Simulation summary

Au2 Pd1 Zn1 [P4/mmm]
functional: phonons alone in PBEsol, at 300 K
electron λ_mfp(300 K): 28.3 nm

KBa4Zn2Al3Bi [P-6m2]
functional: r²SCAN
intrinsic resistivity at 300 K: 36.6 uOhm cm